Calculated properties

## α-Sr2VO4 (I4/mmm), (001)-oriented surface, 6.3 Å film
PBEsol results
remark: doubtful: differences from other cells or methods may come from unequal k-meshes, smearings or other settings
magnetic moment per atom: 0.10 μB/atom